DFT results

According to DFT-HSE06, the point defect Ga_Zr in monoclinic zirconium dioxide (P2_1/c, #14) (charge 0, spin 1/2, about C1 symmetry, nucleus: O with 3 Zr at 2.05 to 2.20 Å, 2.73 Å from the atom with the most spin) (remark: a lower, rearranged state exists) has an isotropic ¹⁷O hyperfine coupling a of -10.1 MHz, an axial ¹⁷O hyperfine coupling b (A∥ = a + 2b) of -8.19 MHz, a net spin on the atom (in its Voronoi cell) of 0.046 electrons, a net s spin on the atom (in its PAW sphere) of 0.002 electrons and a net p spin on the atom (in its PAW sphere) of 0.042 electrons. According to rev-vdW-DF2, the reaction N2H4* → NH2NH* + H* on Mo(110) precovered with 7.1 CO per nm² (1.12 nm² cell) has a N-H distance in the transition state (breaking bond) of 1.46 Å, a magnitude of the transition state's imaginary frequency (rigid slab) of 1319 cm-1, a net Bader charge on the adsorbate in the transition state of -0.22 e and a zero-point correction to the forward barrier of -0.24 eV. According to PBEsol on rescaled r²SCAN geometries, a freestanding 3.1-nm-thick (111)-oriented thin film of cubic Cu (copper) (Fm-3m, #225) (thickness: 15 atomic layers, top-side adsorbate: ordered O at 9 atoms/nm², temperature: 300 K, transport direction: [1-21]) (remark: not checked against measurements; functionals differ widely on its moments) has a ballistic conductance per width of 37.2 G₀/nm, a ballistic conductance per cross-sectional area of 0.933 ×10¹⁵ S/m², a ratio to the bulk's ballistic conductance per area of 0.820, a ratio to the bulk's conductivity (at the same constant relaxation time) of 0.635 and a ratio to the clean film's ballistic conductance (along the same crystal direction) of 0.852. According to harmonic transition-state theory on r²SCAN+rVV10//rev-vdW-DF2, the step in which adsorbed Rh(CH2CHCH2)3 and adsorbed O react to give adsorbed Rh(CH2CHCH2)2 and adsorbed CH2CHCH2O on Rh(111) (remark: the same calculation in rev-vdW-DF2 missed its lab check on barriers; a lower path, on which other bonds change too, may exist; the barrier may be far too high, as the path may not begin at the reactant's lowest pose; only an estimate, as no saddle converged; the slab's lower magnetic state isn't used) has a log10 of the forward rate constant in s⁻¹ (200 °C, per site at unit coverages) of 2.8, a log10 of the forward rate constant in s⁻¹ (300 °C, per site at unit coverages) of 4.6 and a log10 of the forward rate constant in s⁻¹ (400 °C, per site at unit coverages) of 5.8. At the r²SCAN+rVV10 level, a C atom (in a molecule with no bond to the surface; bonded to 3 H and N; one of 8 alike) of intact adsorbed Mo(NMe2)4 on (101)-oriented α-cristobalite SiO2 with a single-silanol surface concentration of 4.9 × 10¹⁴ cm⁻² (surface coverage 0.61 nm⁻²) shows a shortest bond length C-H of 1.09 Å, a longest bond length C-H of 1.10 Å, a bond length C-N of 1.45 Å and a height above the adsorbate-free surface's top heavy atom of 3.4 Å. According to optB88-vdW//rev-vdW-DF2, the reaction HI* → H* + I* on Si-terminated TaSi2(10-12) precovered with 6.5 I per nm² (1.53 nm² cell) (remark: the same calculation in rev-vdW-DF2 missed its lab check on clean surfaces' barriers; the barrier may be too high, as the path starts above the reactants' lowest state; the layer rearranges into a higher form than its reference, and a lower one may exist; the search may have missed a lower arrangement of the layer) has an energy of the transition state relative to the gas-phase reactant of 0.81 eV and an energy of the transition state less that on the clean surface, both relative to the gas of 1.14 eV. According to PBEsol ΔSCF on r²SCAN+rVV10 geometries, a C atom (in CH3O; bonded to 3 H and O) of the adsorbed product of the step OH* + MeOH → OMe* + H2O on hydroxylated (010) face of beta-Ga2O3 bearing 5.8 terminal and 5.8 bridging OH groups per square nanometer (surface coverage 0.73 nm⁻²) (remark: its lab check passed, but had no case like this; the product may have lower forms) has a core-level C 1s binding energy (from the vacuum level of the adsorbate-free surface, calibrated to one measured line) of 290.81 eV. According to RPBE, W substituting for Ni at the Σ5 (210)[001] symmetric tilt grain boundary in CsCl-type NiAl (1.36 solute atoms per nm²) (remark: not checked against measurements) has a segregation energy from the same sort of site in bulk NiAl (negative if bound) (most stable site) of -0.21 eV.